DFT results

compound & space group & case & theory & remark & result \\
\hline
BeCdHgSe3 & P3m1 & Ga_Be, 1 in every 4 substituted & DFT-PBEsol & doubtful: the moment doesn't fit the electron count, so bands are partly filled on this k-mesh & net spin moment of the cell 0.667 μB; largest spin moment on one atom 0.131 μB \\
trigonal K2GeF6(10-10) & - & film thickness 9.7 Å & DFT-PBEsol & - & surface energy 0.20 J/m2 \\
Cd2PCl & P3m1 & 2D sheet, 3 layers thick & PBEsol+D3 & doubtful & work function 4.27 eV \\
ScInGa2O6 & R3 & - & DFT-PBEsol & - & energy of formation -2.37 eV/atom \\
Ti2FeCo & P4/mmm & Mn_Co, x_Mn = 12.5% & DFT (r2SCAN) & doubtful & density of states within about 0.4 eV of the Fermi level 0.516 states/eV per atom; spin polarisation near the Fermi level 39.11 %; net spin moment of the cell 6.248 μB; largest spin moment on one atom 1.330 μB \\
ZrCuSi2 & P4/nmm & (100) surface, 3.7 Å film & DFT-PBEsol & - & work function 4.70 eV \\
ordered Mg0.5Cd0.5Se(11-20) & P3m1 & film thickness 6.5 Å & DFT (LDA) & - & ionization energy 6.13 eV \\
CSi3 & P3m1 & - & MEAM (force field) & - & volume 15.2 Å³/atom \\
Hf2Nb3CN4 & Cm & - & DFT-PBEsol & - & mean distance from Nb to its 6 nearest neighbours 2.229 Å \\
AuAg3(0001) & P63/mmc & film thickness 7.1 Å & revPBE & doubtful & density of states within about 0.2 eV of the Fermi level 0.474 states/eV per atom \\
ordered NiGe0.5Si0.5(100) & P21 & film thickness 4.6 Å & DFT (r2SCAN) & doubtful: it includes the strain energy of another functional's geometry & surface energy 0.72 J/m2 \\
spinel MnRh2O4 & - & neutral V_Rh, 28-atom supercell & DFT (r2SCAN) & doubtful & net spin moment of the cell 0.001 μB; largest spin moment on one atom 4.310 μB \\